[phonons alone in r2SCAN, at 300 K] Al3Rh [P63/mmc, No. 194]: electron MFP at 300 K (r²SCAN, incl. SOC correction if any) = 21.8 nm, electron-phonon resistivity ρe-ph at T = 300 K = 15.14 micro-ohm cm
[phonons alone in r2SCAN, at 300 K] WC-type chromium monocarbide: electron MFP at 300 K (r²SCAN, incl. SOC correction if any) = 12.1 nm, electron-phonon resistivity ρe-ph at T = 300 K = 13.01 micro-ohm cm